{"formula": "CuAl2", "sg": "I4/mcm, No. 140", "case": "F diffusing interstitially", "xc": "PBEsol on rescaled r2SCAN geometries", "remark": "not checked against measurements", "classical energy barrier to three-dimensional migration (no ZPE) [eV]": 1.27, "ZPE-corrected 3D migration barrier (ZPE from r2SCAN) [eV]": 1.24}
{"formula": "Hf", "sg": "P63/mmc, No. 194", "case": "O diffusing interstitially", "xc": "r2SCAN+rVV10 on rescaled r2SCAN geometries", "remark": "the same calculation in r2SCAN missed its lab check on diffusivities", "classical energy barrier to three-dimensional migration (no ZPE) [eV]": 2.31, "ZPE-corrected 3D migration barrier (ZPE from r2SCAN) [eV]": 2.30}
{"formula": "Ir", "sg": "Fm-3m, No. 225", "case": "Cl diffusing interstitially", "xc": "r2SCAN", "remark": "not checked against measurements; the small cell strains the interstitial, raising its energy; the small cell strains the saddle, raising its energy", "classical energy barrier to three-dimensional migration (no ZPE) [eV]": 2.10, "zero-point-corrected energy barrier to three-dimensional migration [eV]": 2.07}
{"formula": "RhSi", "sg": "Pnma, No. 62", "case": "N diffusing interstitially", "xc": "RPBE on rescaled r2SCAN geometries", "remark": "not checked against measurements", "classical energy barrier to three-dimensional migration (no ZPE) [eV]": 1.63, "ZPE-corrected 3D migration barrier (ZPE from r2SCAN) [eV]": 1.59}
{"formula": "TiN", "sg": "Fm-3m", "case": "Cl migration by the interstitial mechanism, at rest Cl takes a site of N and pushes that atom out", "xc": "r2SCAN+rVV10 on rescaled r2SCAN geometries", "remark": "not checked against measurements; the small cell strains the interstitial, raising its energy; the small cell strains the saddle, raising its energy", "classical energy barrier to three-dimensional migration (no ZPE) [eV]": 2.79, "ZPE-corrected 3D migration barrier (ZPE from r2SCAN) [eV]": 2.78}
{"formula": "TiSi2", "sg": "Fddd, No. 70", "case": "O diffusing interstitially", "xc": "r2SCAN", "remark": "not checked against measurements; reaching this path from the most stable site may cost more", "classical energy barrier to three-dimensional migration (no ZPE) [eV]": 0.58, "zero-point-corrected energy barrier to three-dimensional migration [eV]": 0.56}
{"formula": "Cu", "sg": "Fm-3m, No. 225", "case": "C diffusing interstitially", "xc": "PBEsol on rescaled r2SCAN geometries", "remark": "the same calculation in r2SCAN missed its lab check on diffusivities", "classical energy barrier to three-dimensional migration (no ZPE) [eV]": 1.21, "ZPE-corrected 3D migration barrier (ZPE from r2SCAN) [eV]": 1.17}
{"formula": "TaC", "sg": "Fm-3m", "case": "H migration by the interstitial mechanism", "xc": "r2SCAN+rVV10 on rescaled r2SCAN geometries", "remark": "not checked against measurements", "classical energy barrier to three-dimensional migration (no ZPE) [eV]": 0.43, "ZPE-corrected 3D migration barrier (ZPE from r2SCAN) [eV]": 0.30}
{"formula": "RuSi", "sg": "Pm-3m, No. 221", "case": "O diffusing interstitially", "xc": "RPBE on rescaled r2SCAN geometries", "remark": "not checked against measurements; reaching this path from the most stable site may cost more", "classical energy barrier to three-dimensional migration (no ZPE) [eV]": 0.46, "ZPE-corrected 3D migration barrier (ZPE from r2SCAN) [eV]": 0.48}
{"formula": "TiAl", "sg": "P4/mmm, No. 123", "case": "S diffusing interstitially", "xc": "r2SCAN", "remark": "not checked against measurements; run without spin, though r2SCAN would give the crystal moments", "classical energy barrier to three-dimensional migration (no ZPE) [eV]": 2.00, "zero-point-corrected energy barrier to three-dimensional migration [eV]": 1.97}
{"formula": "Ag", "sg": "Fm-3m, No. 225", "case": "O diffusing interstitially", "xc": "r2SCAN", "remark": "this method missed its lab check on diffusivities", "classical energy barrier to three-dimensional migration (no ZPE) [eV]": 0.51, "zero-point-corrected energy barrier to three-dimensional migration [eV]": 0.51}
{"formula": "NiAl", "sg": "Pm-3m", "case": "Cl migration by the interstitial mechanism", "xc": "r2SCAN+rVV10 on rescaled r2SCAN geometries", "remark": "not checked against measurements; the small cell strains the interstitial, raising its energy; the small cell strains the saddle, raising its energy", "classical energy barrier to three-dimensional migration (no ZPE) [eV]": 0.28, "ZPE-corrected 3D migration barrier (ZPE from r2SCAN) [eV]": 0.26}
{"formula": "Ni3Si", "sg": "Pm-3m", "case": "B migration by the interstitial mechanism", "xc": "r2SCAN", "remark": "not checked against measurements", "classical energy barrier to three-dimensional migration (no ZPE) [eV]": 1.48, "zero-point-corrected energy barrier to three-dimensional migration [eV]": 1.44}
{"formula": "Ni", "sg": "Fm-3m, No. 225", "case": "H diffusing interstitially, FM", "xc": "PBEsol on rescaled RPBE geometries", "remark": "the same calculation in RPBE missed its lab check on activation energies", "classical energy barrier to three-dimensional migration (no ZPE) [eV]": 0.47, "Em for 3D diffusion (incl. RPBE ZPE) [eV]": 0.52}
{"formula": "TaN", "sg": "P-6m2, No. 187", "case": "C diffusing interstitially, host N pushed off its site and replaced by C in the relaxed initial state", "xc": "PBEsol on rescaled r2SCAN geometries", "remark": "not checked against measurements; a lower path may have been missed", "classical energy barrier to three-dimensional migration (no ZPE) [eV]": 3.09, "ZPE-corrected 3D migration barrier (ZPE from r2SCAN) [eV]": 3.03}
{"formula": "Ti2N", "sg": "P42/mnm", "case": "O migration by the interstitial mechanism", "xc": "RPBE on rescaled r2SCAN geometries", "remark": "not checked against measurements", "classical energy barrier to three-dimensional migration (no ZPE) [eV]": 2.70, "ZPE-corrected 3D migration barrier (ZPE from r2SCAN) [eV]": 2.69}